Simulation summary

* amorphous-phase InGaZnO₄, O atom (bonded to 2 Ga and 2 Zn; 2.44 Å from the defect) at interstitial H (charge +1; as a hydroxyl; nearest metals Zn at 2.3 Å, Zn at 2.3 Å, Zn at 2.5 Å, In at 2.6 Å and Ga at 2.9 Å): r²SCAN (remark: such values missed their lab check; a learned potential made the glass) ¹⁷O quadrupole coupling constant (C_Q) 4.25 MHz, quadrupolar asymmetry parameter η_Q 0.37